First-principles data

According to isotropic Eliashberg theory in r2SCAN, GeHLa (Cmcm) has a r2SCAN-based critical temperature within the isotropic Migdal–Eliashberg formalism of 0.0 K.
According to isotropic Eliashberg theory in r2SCAN, Al2B6Mg (P6/mmm) has a r2SCAN-based critical temperature within the isotropic Migdal–Eliashberg formalism of 0.0 K.
At the isotropic Eliashberg theory in r2SCAN level, D022-Ga3Ti shows a r2SCAN-based critical temperature within the isotropic Migdal–Eliashberg formalism of 0.0 K.
At the isotropic Eliashberg theory in r2SCAN level, Cu3Ga10Tl2 (I4/mmm) shows a r2SCAN-based critical temperature within the isotropic Migdal–Eliashberg formalism of 2.6 K.
In experiments on PdH (Fm-3m), the superconducting temperature is 9 K (approximate, H/Pd about 1). According to isotropic Eliashberg theory in r2SCAN, PdH (F-43m) has a r2SCAN-based critical temperature within the isotropic Migdal–Eliashberg formalism of 0.2 K.
According to isotropic Eliashberg theory in r2SCAN, C3PbSc6Tl2Y3 (C2/m) has a r2SCAN-based critical temperature within the isotropic Migdal–Eliashberg formalism of 0.0 K.
According to isotropic Eliashberg theory in r2SCAN, NiSbZr (Pnma) has a r2SCAN-based critical temperature within the isotropic Migdal–Eliashberg formalism of 0.0 K.
At the isotropic Eliashberg theory in r2SCAN level, Al3Be (Pm-3m) shows a r2SCAN-based critical temperature within the isotropic Migdal–Eliashberg formalism of 5.0 K.
At the isotropic Eliashberg theory in r2SCAN level, Ru2TaTi (R-3m) shows a r2SCAN-based critical temperature within the isotropic Migdal–Eliashberg formalism of 8.8 K.
According to isotropic Eliashberg theory in r2SCAN, CaIr2Si2 (I4/mmm) has a r2SCAN-based critical temperature within the isotropic Migdal–Eliashberg formalism of 0.0 K.
At the isotropic Eliashberg theory in r2SCAN level, Al7Li (Fm-3m) shows a r2SCAN-based critical temperature within the isotropic Migdal–Eliashberg formalism of 0.6 K.
According to isotropic Eliashberg theory in r2SCAN, Sc2BeZn (Fm-3m) has a r2SCAN-based critical temperature within the isotropic Migdal–Eliashberg formalism of 0.2 K.
According to isotropic Eliashberg theory in r2SCAN, AgCa2Si3 (Fmmm) has a r2SCAN-based critical temperature within the isotropic Migdal–Eliashberg formalism of 0.0 K.
At the isotropic Eliashberg theory in r2SCAN level, NbZnAl2 (P4/mmm) shows a r2SCAN-based critical temperature within the isotropic Migdal–Eliashberg formalism of 0.5 K.
At the isotropic Eliashberg theory in r2SCAN level, NbGa3 (I4/mmm) shows a r2SCAN-based critical temperature within the isotropic Migdal–Eliashberg formalism of 0.0 K.
At the isotropic Eliashberg theory in r2SCAN level, Pb3SeZr5 (P63/mcm) shows a r2SCAN-based critical temperature within the isotropic Migdal–Eliashberg formalism of 0.0 K.
At the isotropic Eliashberg theory in r2SCAN level, MgRhTe (F-43m) shows a r2SCAN-based critical temperature within the isotropic Migdal–Eliashberg formalism of 0.6 K.
At the isotropic Eliashberg theory in r2SCAN level, PbPt4Sb3 (Imm2) shows a r2SCAN-based critical temperature within the isotropic Migdal–Eliashberg formalism of 1.3 K.
At the isotropic Eliashberg theory in r2SCAN level, ReZn (P-6m2) shows a r2SCAN-based critical temperature within the isotropic Migdal–Eliashberg formalism of 5.7 K.
According to isotropic Eliashberg theory in r2SCAN, Al2Nb5WZr4 (Amm2) has a r2SCAN-based critical temperature within the isotropic Migdal–Eliashberg formalism of 18.8 K.
According to isotropic Eliashberg theory in r2SCAN, Li7Tl (Fm-3m) has a r2SCAN-based critical temperature within the isotropic Migdal–Eliashberg formalism of 0.8 K.
According to isotropic Eliashberg theory in r2SCAN, GeHf3Ir3Si2 (P-62m) has a r2SCAN-based critical temperature within the isotropic Migdal–Eliashberg formalism of 2.1 K.
At the isotropic Eliashberg theory in r2SCAN level, AcIn2La5 (I4/mmm) shows a r2SCAN-based critical temperature within the isotropic Migdal–Eliashberg formalism of 13.8 K.
According to isotropic Eliashberg theory in r2SCAN, Au8Li5Sn3 (Pm-3m) has a r2SCAN-based critical temperature within the isotropic Migdal–Eliashberg formalism of 1.5 K.